| Compound | Symmetry | System | Functional | Remark | Result | observed |
|---|---|---|---|---|---|---|
| NaSrIn3P4 | P-43m | - | HSE06@PBE | - | theoretical widest gap in the density of states around E<sub>F</sub> 0.757 eV; theoretical energy gap between occupied and unoccupied states 0.757 eV | - |
| WMoO6 | Pmn21 | sheet, 2 layers | DFT (PBE) | - | electron affinity (EA) 7.7 eV | - |
| SrFe<sub>2</sub>As<sub>2</sub> (100) surface | I4/mmm | t<sub>film</sub> = 4.0 Å | DFT (PBE) | doubtful | ionisation energy 4.6 eV | - |
| TiSeTe | P3m1 | 2D form, layer count 1 | DFT-LDA | - | E<sub>vac</sub> − E<sub>F</sub> 5.1 eV | - |
| zinc-blende GaAs (110) surface | - | t<sub>film</sub> = 8.0 Å | DFT (PBEsol) | - | ionisation energy 5.0 eV | ionisation energy 5.56 eV (single crystal, (110) face, cleaved surface, photoelectric yield) |
| Cu2Sb | P4/nmm | Bi substituting for Sb, 1 in 8 | DFT (PBE) | - | a 4.045 Å; lattice parameter c 6.187 Å; average of the 9 shortest interatomic distances from the doping site 2.862 Å; ΔV<sub>atom</sub>/V<sub>atom</sub> 1.244 % | - |
| C49 HfSi<sub>2</sub> (001) surface | Cmcm | t<sub>film</sub> = 7.3 Å | vdW-DF | - | E<sub>vac</sub> − E<sub>F</sub> 4.1 eV | HfSi2 (Cmcm): work function 4.51 eV (298 K) |
| CoAgAl<sub>2</sub> | P4/mmm | - | DFT (PBEsol) | - | elastic constant C<sub>12</sub> 82.39 GPa; elastic constant C<sub>13</sub> 115.9 GPa; elastic constant C<sub>33</sub> 148.6 GPa; elastic constant C<sub>44</sub> 76.09 GPa; maximum atom-resolved spin moment 0.530 μ_B | - |
| BiSbTe<sub>3</sub> | P2/m | 2D form, 2-layer-thick film | hybrid DFT (HSE06) | - | ionisation energy 5.0 eV | - |
| AlGaI<sub>6</sub>O<sub>18</sub> | P3 | - | r2SCAN+D3(BJ)-ATM | - | static dielectric constant κ 8 | - |
| Mg<sub>2</sub>Ge<sub>3</sub>O<sub>8</sub> (100) surface | C2/m | t<sub>film</sub> = 14.6 Å | MACE-MPA-0+D3(BJ) (machine-learned potential) | - | surface formation energy 1.2 J/m^2 | - |
| Pt<sub>2</sub>GeSi | P4mm | neutral silicon on the germanium site, 32-atom simulation cell, with respect to the elemental phases | DFT (PBEsol) | - | formation energy E<sub>f</sub> -0.6 eV | - |
| WC-type NbN | P-6m2 | (11-20) surface, 13.2 Å film | DFT (PBEsol) | - | E<sub>vac</sub> − E<sub>F</sub> 4.1 eV | NbN (phase not stated): work function 3.92 eV |
| YRh<sub>2</sub> | Fd-3m | neutral interstitial boron atom, 24 atoms per supercell | DFT (PBEsol) | - | maximum displacement of a host atom from its unrelaxed position 0.629 Å | - |
| FeCoP<sub>2</sub>S<sub>6</sub> | C2 | 2D form, layer count 1 | DFT-LDA | - | maximum atom-resolved spin moment 3.107 μ_B | - |
| PbCdSe2 | Pmn21 | (100) surface, 8.1 Å film | PBE+D3(BJ) | - | ionisation energy 5.2 eV | - |
| LiFeP | P4/nmm | platinum incorporated on the iron sublattice, substitution level 1/8 | DFT-LDA | doubtful: it includes the strain energy of another functional's geometry | substitution energy 0.2 eV | - |
| tetragonal SrTiO3 | I4/mcm | - | RPBE | doubtful | formation energy per atom -3.1 eV/atom | SrTiO3 (Pm-3m): formation enthalpy -1672.4 kJ/mol, or -3.4666 eV/atom (298 K) |
| GaAlNP (11-20) surface | P3m1 | t<sub>film</sub> = 8.9 Å | RPBE | - | electron affinity (EA) 4.2 eV | - |
| GeBiSbTe3Se | - | sheet | DFT (PBE) | - | ionisation energy 5.1 eV | - |
| WMoS<sub>2</sub>Te<sub>2</sub> | - | 2D form, biaxially strained in-plane by +2.4% | HSE03 | - | ionisation energy 5.4 eV | - |
| BiSbSe3 | R3m | sheet, 3 layers | PBE+D3(BJ) | doubtful | electron affinity (EA) 5.1 eV | - |
| SnPbSi<sub>4</sub>C<sub>3</sub>Ge<sub>3</sub> | Cm | - | DFT (r2SCAN) | doubtful: it includes the strain energy of another functional's geometry | formation energy per atom 0.6 eV/atom | - |
| Heusler MnNi<sub>2</sub>Sn (110) surface | Fm-3m | t<sub>film</sub> = 4.2 Å | DFT (PBEsol) | - | surface formation energy 1.5 J/m^2 | - |
| NaIn (001) surface | Fd-3m | t<sub>film</sub> = 9.3 Å | DFT (PBE) | - | surface formation energy 0.4 J/m^2 | - |
| Hf<sub>2</sub>TaSe<sub>6</sub> | P-3m1 | antimony incorporated on the selenium sublattice (site 2 of 3), substitution level 1/24 | PET-MAD-S 1.6 (machine-learned potential) | doubtful: it includes the strain energy of another functional's geometry | substitution energy 1.7 eV | - |
| CaLa5 | C2/m | (010) surface, 5.6 Å film | DFT (PBE) | - | N(E) within ~0.2 eV of E<sub>F</sub> 2.169 states/eV per atom | - |
| SrCaTiRuO<sub>6</sub> | Pmmm | - | r2SCAN+rVV10 | doubtful: it includes the strain energy of another functional's geometry | formation energy per atom -2.8 eV/atom | - |
| trigonal InAlBAs3 | P3m1, #156 | Hg_{In}, 1 out of 4 | DFT (PBE) | - | substitution energy 0.7 eV | - |
| AuCu<sub>2</sub>AsS<sub>4</sub> | P-42m | - | DFT (PBEsol) | - | N(E) within ~0.4 eV of E<sub>F</sub> 0.442 states/eV per atom | - |
| Cu<sub>2</sub>ScGaO<sub>4</sub> | P-3m1 | - | DFT (PBEsol) | - | theoretical widest gap in the density of states around E<sub>F</sub> 1.048 eV; theoretical energy gap between occupied and unoccupied states 1.048 eV | - |
| AgTlTe | Pnma | neutral tellurium vacancy, 24 atoms per supercell | optB88-vdW | - | theoretical widest gap in the density of states around E<sub>F</sub> 0.397 eV; theoretical energy gap between occupied and unoccupied states 0.397 eV | - |